First-principles data

Crystal & Method & Minimum of the magnetic-ion character at the VBM and at the CBM (DMFT, 0 if gapless or if the gap is set by a wide band) [%] \\
\hline
C38-type MnAlGe & PBEsol+DMFT at 600 K with a fixed double counting & 0.00 \\